First-principles data

At the HSE06 level, W on Si's site in 3C-SiC (F-43m) (3C polytype, charge 0, spin 1, about Td symmetry, nucleus: Si with 4 C at 1.88 to 1.89 Å, 6.18 Å from the atom with the most spin, mean of 12 alike) shows a net unpaired spin inside the atomic Voronoi polyhedron of 0.002 electrons.
At the HSE06 level, a defect pair of a scandium dopant on a hafnium site and a tantalum dopant on a hafnium site (Sc_Hf–Ta_Hf) in ferroelectric orthorhombic HfO2 (charge -1, spin 1/2, about C1 symmetry, nucleus: Hf with 7 O at 2.04 to 2.23 Å, 3.45 Å from the atom with the most spin) (remark: the electron may be partly the host's own) shows a net unpaired spin inside the atomic Voronoi polyhedron of 0.005 electrons and a d contribution to the site's PAW-sphere spin magnetisation of 0.005 electrons.
At the HSE06 level, a defect pair of a gallium dopant on an aluminum site and a zirconium dopant on an aluminum site (Ga_Al–Zr_Al) in wurtzite AlN (P63mc, #186) (charge 0, spin 1/2, about Cs symmetry, nucleus: Zr with 5 N at 2.06 to 2.72 Å, part of the defect and with the most spin) shows a net unpaired spin inside the atomic Voronoi polyhedron of 0.602 electrons, a s-orbital spin population in the atom's PAW sphere of 0.039 electrons, a l = 1 component of the spin population in the atom's PAW sphere of -0.002 electrons, a d contribution to the site's PAW-sphere spin magnetisation of 0.420 electrons and an atomic f spin population ρ_f (PAW sphere) of 0.001 electrons.
According to DD-PBE0 on HSE06 geometries, a sulfur dopant on an oxygen site (S_O) in m-O2Zr (charge -1, spin 1/2, on the O site with 3 Zr at a mean 2.09 Å, about C1 symmetry, nucleus: Zr with 7 O at 2.07 to 2.28 Å, 3.17 Å from the atom with the most spin) has a net unpaired spin inside the atomic Voronoi polyhedron of 0.169 electrons.
According to r²SCAN on HSE06 geometries, a defect pair of a gallium dopant on a tin site and a tantalum dopant on a tin site (Ga_Sn–Ta_Sn) in cassiterite (O2Sn) (charge +1, spin 1/2, about Cs symmetry, nucleus: Sn with 6 O at 2.05 to 2.09 Å, 4.86 Å from the atom with the most spin, mean of 2 alike) has a net unpaired spin inside the atomic Voronoi polyhedron of 0.000 electrons.
At the DD-PBE0 on HSE06 geometries level, a defect pair of germanium at a substitutional site and tellurium at a substitutional site (Ge_Si–Te_Si) in Si-I (charge +1, spin 1/2, about C3v symmetry, nucleus: Si with 4 Si at 2.35 to 2.36 Å, 5.73 Å from the atom with the most spin, mean of 3 alike) (remark: probably depends on the cell's size; sensitive to the k-mesh) shows a net unpaired spin inside the atomic Voronoi polyhedron of 0.005 electrons.
At the DD-PBE0 on HSE06 geometries level, a defect pair of a calcium dopant on an aluminum site and a chlorine dopant on an oxygen site (Ca_Al–Cl_O) in alpha-Al2O3 (R-3c, #167) (charge +2, spin 1, about C1 symmetry, nucleus: Al with 6 O at 1.80 to 2.11 Å, 5.9 Å from the atom with the most spin) shows a net unpaired spin inside the atomic Voronoi polyhedron of -0.008 electrons.
According to r²SCAN on HSE06 geometries, La on Hf's site next to W on Hf's site in HfZrO4 (Pc) (polar orthorhombic phase, Hf and Zr in alternate (001) planes, charge -2, spin 3/2, about C1 symmetry, nucleus: La with 8 O at 2.23 to 3.00 Å, part of the defect, 3.44 Å from the atom with the most spin) has a net unpaired spin inside the atomic Voronoi polyhedron of 0.008 electrons.
According to HSE06, a defect pair of a fluorine dopant on an oxygen site and a phosphorus dopant on a silicon site (F_O–P_Si) in zircon-type HfO4Si (charge +1, spin 1/2, about Cs symmetry, nucleus: Si with 4 O at 1.62 to 1.65 Å, 2.71 Å from the atom with the most spin) (remark: this charge is never the stable one) has a net unpaired spin inside the atomic Voronoi polyhedron of 0.022 electrons, a s-orbital spin population in the atom's PAW sphere of -0.002 electrons, a l = 1 component of the spin population in the atom's PAW sphere of -0.003 electrons and a d contribution to the site's PAW-sphere spin magnetisation of 0.002 electrons.
At the r²SCAN on HSE06 geometries level, a defect pair of a hafnium dopant on an indium site and an indium vacancy (Hf_In–V_In) in bixbyite In2O3 (charge -1, spin 1/2, on the In site with 6 O at a mean 2.18 Å and the In site with 6 O at a mean 2.19 Å, about C1 symmetry, nucleus: In with 6 O at 2.10 to 2.27 Å, 2.22 Å from the atom with the most spin) (remark: this charge is never the stable one) shows a net unpaired spin inside the atomic Voronoi polyhedron of -0.007 electrons.
At the PBEsol on HSE06 geometries level, a silver dopant on a silicon site (Ag_Si) in β-N4Si3 (P63/m, #176) (charge 0, spin 3/2, about Cs symmetry, nucleus: Si with 4 N at 1.72 to 1.73 Å, 1.73 Å from the atom with the most spin, the higher in axial coupling's size of 2 such) shows a net unpaired spin inside the atomic Voronoi polyhedron of 0.012 electrons.